DFT results

| compound | space group | system | method | V/N [A^3/atom] |
|---|---|---|---|---|
| orthorhombic BaSr3Ir | #36 | - | r2SCAN+rVV10 | 46 |
| ZnGe0.375Si0.625N2 | #33 | random substitutional alloy | r²SCAN | 11 |